Simulation summary

crystal	space group	method	result
NbMoB2	Amm2, no. 38	LDA	TD-DFT optical penetration depth δ_p at λ = 30.4 nm 7.8 nm; TD-DFT optical penetration depth δ_p at λ = 58.4 nm 6.7 nm; R(30.4 nm) from TDDFT 2.91 %; R(58.4 nm) from TDDFT 36.0 %
OsB	I41md, no. 109	LDA	TD-DFT optical penetration depth δ_p at λ = 30.4 nm 22.3 nm; TD-DFT optical penetration depth δ_p at λ = 58.4 nm 4.4 nm; R(30.4 nm) from TDDFT 1.69 %; R(58.4 nm) from TDDFT 41.7 %
BaSiS3	P63/mmc, no. 194	r2SCAN	TD-DFT optical penetration depth δ_p at λ = 30.4 nm 122.3 nm; TD-DFT optical penetration depth δ_p at λ = 58.4 nm 8.0 nm; R(30.4 nm) from TDDFT 0.52 %; R(58.4 nm) from TDDFT 14.9 %; 1/e absorption depth at 30.4 nm normalised to that at 58.4 nm 15.2
Ti2Rh6B	Fm-3m, no. 225	LDA	TD-DFT optical penetration depth δ_p at λ = 30.4 nm 8.3 nm; TD-DFT optical penetration depth δ_p at λ = 58.4 nm 5.3 nm; R(30.4 nm) from TDDFT 2.39 %; R(58.4 nm) from TDDFT 22.6 %
MgS2	Pnnm	LDA	TD-DFT optical penetration depth δ_p at λ = 30.4 nm 385.9 nm; TD-DFT optical penetration depth δ_p at λ = 58.4 nm 22.3 nm; R(30.4 nm) from TDDFT 0.18 %; R(58.4 nm) from TDDFT 8.5 %; 1/e absorption depth at 30.4 nm normalised to that at 58.4 nm 17.3
CrBeP4	P2/m	LDA	TD-DFT optical penetration depth δ_p at λ = 30.4 nm 136.2 nm; TD-DFT optical penetration depth δ_p at λ = 58.4 nm 18.7 nm; R(30.4 nm) from TDDFT 0.28 %; R(58.4 nm) from TDDFT 25.3 %; 1/e absorption depth at 30.4 nm normalised to that at 58.4 nm 7.3
Li3HS	P4/mbm, no. 127	LDA	TD-DFT optical penetration depth δ_p at λ = 30.4 nm 597.4 nm; TD-DFT optical penetration depth δ_p at λ = 58.4 nm 27.0 nm; R(30.4 nm) from TDDFT 0.08 %; R(58.4 nm) from TDDFT 5.1 %; 1/e absorption depth at 30.4 nm normalised to that at 58.4 nm 22.1